Computed values

* Ga4PAsSb2 (Cm): PET-OMat-S (machine-learned potential) E_form -0.21 eV atom⁻¹